Computed values

Calculations on MgTaNbO6(100) surface (P-42_1m, #113) (7.1 Å film) with HSE06@PBE yield a calculated bandgap of 4.83 eV.
Calculations on AuAg (R-3m, #166) with GGA-PBE yield a lattice parameter a of 2.943 Å, a lattice parameter c of 14.27 Å, a density ρ of 14.18 g/cm³, an average distance from each atom to its closest neighbor of 2.923 Å and a closest atom–atom distance of 2.923 Å.
With GGA-PBE, we obtain for a two-dimensional crystal of HfPt3S3Te2Se3 (remark: doubtful) an ionization energy of 4.82 eV.
As measured, bulk Mg0.5Zn0.5 (oP4 (AuCd type), Pmma) has a band gap of 0 eV (a metal, no gap). With GGA-PBE, we obtain for ordered Mg0.5Zn0.5(100) surface (Pmmn, #59) (6.2 Å film) a calculated bandgap of 0.00 eV.
Calculations on a two-dimensional crystal of vanadium(III) oxide chloride (VOCl) with r²SCAN yield a DOS near E_F (about ±0.4 eV) of 0.304 states/eV per atom, an electron spin polarization in an energy window around E_F of 100 % and a maximum local spin moment of 1.856 μB.
With GGA-PBE, we obtain for TiNbP2(100) surface (Imm2, #44) (6.6 Å film) a surface energy of 2.36 J m-2.
Calculations on MgAgAs-type TiPtGe(110) surface (6.3 Å film) with GGA-PBEsol yield a work function of 4.36 eV.
Calculations on a sheet of CdTiBr5Cl with GGA-PBEsol yield an average distance from each atom to its closest neighbor of 2.484 Å, a geometric thickness (center to center of the outermost atoms) of 3.017 Å, a lattice parameter a of 6.600 Å, a lattice parameter b of 6.719 Å, an average distance d_avg from Cl to the 2 nearest atoms of 2.515 Å and an average distance d_avg from Br to the 2 nearest atoms of 2.623 Å.